DFT results

Task: estimate the r²SCAN result for Ta₄IrRuAl₆ (P3̄m1).
Answer: D(E) averaged from about 0.4 eV below to about 0.4 eV above EF 0.561 states/eV per atom and excess enthalpy over a mechanical mixture of P63/mmc Ta₂RuAl₃ and P63/mmc Ta₂IrAl₃ -0.050 meV per atom

Task: estimate the PBEsol result for Bi_Sb in LaAgSb (P6₃/mmc) (1-in-12 replacement).
Answer: calculated occupied-unoccupied gap 0.000 eV